Computed values

Compound; Space group; Method; Result; experimental value
CuAuAl2S4; I-42m; r²SCAN; "energy above the hull (EAH) 99 meV/atom; crystal binding energy relative to isolated atoms 4.10 eV/atom; D_calc 4.71 g/cm^3; formation energy E_f calculated with spin–orbit coupling (SOC) -0.811 eV/atom"; -
ErNiC2; Amm2; r²SCAN; "unscreened Drude plasma energy 3.30 eV; minimum unscreened plasma energy over polarizations 1.91 eV; energy of the lowest-lying plasmon 16.89 eV; interband threshold energy Eib 0.45 eV; fraction of incident sunlight absorbed by an opaque specimen 57 %; visible light transmittance of a 10 nm film 32 %"; -
LaMgAl3; I-4m2; r²SCAN; "interband ε2 at 0.5 eV 64; interband ε2 at 0.75 eV 33; interband ε2 at 1 eV 35; interband ε2 at 1.25 eV 38; interband ε2 at 1.5 eV 29; interband ε2 at 2 eV 27"; -
SrCo2(PO4)2; P-1; r2SCAN+U; hole effective mass mh* at 8° to the [1−10] axis 27 m0; -
ScAgGa; P63/mmc; r²SCAN; ΔHf -0.4 eV/atom; -
La3PtGa3; Imm2; r²SCAN; "magnetization 0.028 T; spin polarisation P(EF) -4 %"; -
CsPaSe2Cl; P21/m; r2SCAN+rVV10; net magnetic moment μ 0.0 μB per atom; -
Ag2TeSeS2; Cc; r2SCAN+rVV10; electron effective mass m* 0.48 m0; -
BeGa2S4; I-4; r²SCAN; "average QTAIM atomic volume of Be 2.1 Å^3; average QTAIM atomic volume of Ga 12.3 Å^3; average QTAIM atomic volume of S 26.9 Å^3"; -
Sr2AlWO6; I4/mmm; r2SCAN+U; bulk modulus 187 GPa; -
Cs2AuICl6; I4/mmm; r2SCAN + SOC; "spin-splitting energy ΔE (VB) 0.00 meV; valence-band spin-splitting strength αv 0.00 eV Å; spin-splitting energy ΔE (CB) 0.00 meV; linear spin-splitting coefficient of the conduction band 0.00 eV Å"; -
RbLiPbF6; P-31c; HSE; "theoretical minimum direct energy gap 5.71 eV; theoretical electronic band gap Eg with SOC included 5.71 eV; theoretical smallest direct gap including spin–orbit coupling (SOC) 5.72 eV"; -
La4Ga2Si5; P2/m; r²SCAN; "average QTAIM atomic volume of La 23.4 Å^3; average QTAIM atomic volume of Ga 21.2 Å^3; average QTAIM atomic volume of Si 24.5 Å^3"; -
BiNiPuO6; P-31c; r2SCAN+U; "effective hole mass parallel to the ab plane 3.1 m0; mh* (∥ c) 1.5 m0"; -
TiNbNiAu; P4mm; r²SCAN; "average QTAIM atomic volume of Ti 10.6 Å^3; average QTAIM atomic volume of Nb 16.9 Å^3; average QTAIM atomic volume of Ni 13.6 Å^3; average QTAIM atomic volume of Au 20.9 Å^3"; -
Cs3BrCl2; P-3m1; r2SCAN+rVV10; "average QTAIM atomic volume of Cs 40.3 Å^3; average QTAIM atomic volume of Br 47.9 Å^3; average QTAIM atomic volume of Cl 39.9 Å^3"; -
KLiS; P63/mmc; r2SCAN shifted to the HSE06 gap; "direct absorption onset at α = 1 μm⁻¹ 3.93 eV; theoretical energy difference ΔE (absorption onset minus band gap) 0.11 eV; direct absorption onset at α = 10 μm⁻¹ 4.96 eV; linear absorption coefficient (direct transitions, 589 nm) 0.00 per μm; theoretical maximum power conversion efficiency of a 0.5 μm thick solar cell from direct absorption 0.1 %"; -
CaIn3; P63/mmc; r²SCAN; "first-neighbor distance r(In–In) 3.22 Å; dNN(Ca–In) 3.32 Å"; -
LaRh2Al3; Cmcm; r²SCAN; "L* value 77; a* value -2; CIELAB b* 7; chroma (C*ab) 7"; -
Co5O8; C2; r2SCAN+U; "energy above the hull (EAH) 98 meV/atom; D_calc 5.46 g/cm^3"; -
SrLaAlS4; P21/m; r²SCAN; V/N 25 A^3/atom; -
Mn2Pd3Ag; P4/mmm; r²SCAN; ΔHf -0.4 eV/atom; -
BaCaGa2Si2; P63/mmc; r²SCAN; "Ba-5d N(EF) per eV per Ba atom 0.95; Ca-3d N(EF) per eV per Ca atom 0.51; Ga-4s N(EF) per eV per Ga atom 0.029; Ga-4p N(EF) per eV per Ga atom 0.34; Si-3p N(EF) per eV per Si atom 0.18"; -
Ce2TeF4; R-3m; r2SCAN+U; effective hole mass parallel to the ab plane 0.61 m0; -
CaPd2P2; I4/mmm; r²SCAN; "Ca-3d N(EF) per eV per Ca atom 0.21; Pd-4d N(EF) per eV per Pd atom 0.32; P-3p N(EF) per eV per P atom 0.34"; -
Y4Ga2C; I4/mmm; r²SCAN; "plasmonic quality factor −ε1/ε2 at 633 nm 0.02; fraction of incident sunlight absorbed by an opaque specimen 48 %; visible light transmittance of a 10 nm film 25 %; hyperbolic window width 0.00 eV; mean imaginary part of the interband dielectric function from 800 to 2500 nm 22"; -
Na5Fe3F14; P4/mnc; r2SCAN+U; D_calc 3.30 g/cm^3; Na5Fe3F14 (high-temperature phase): density 3260 kg/m³
Sc3Co2; P-3m1; r²SCAN; "3d-projected electron count per Sc site in the occupied bands 1.9; occupied Sc 3d band center relative to the Fermi level -1.39 eV; 3d-projected electron count per Co site in the occupied bands 8.0; occupied Co 3d band center relative to the Fermi level -1.45 eV"; -
TiPt4Al3; Pmma; r²SCAN; "unscreened Drude plasma energy 3.16 eV; minimum unscreened plasma energy over polarizations 2.18 eV; energy of the lowest-lying plasmon 18.70 eV; fraction of incident sunlight absorbed by an opaque specimen 42 %; visible light transmittance of a 10 nm film 23 %; hyperbolic window width 0.00 eV"; -
AlTi4N2S; P-6m2; r²SCAN; V/N 13 A^3/atom; -
Mg2NiAg; P4/mmm; r²SCAN; "interband ε2 at 3 eV 8.9; interband ε2 at 5 eV 3.7"; -
Ca3Mg2Zn; Cmcm; r²SCAN; "magnetization 0.032 T; spin polarisation P(EF) 11 %"; -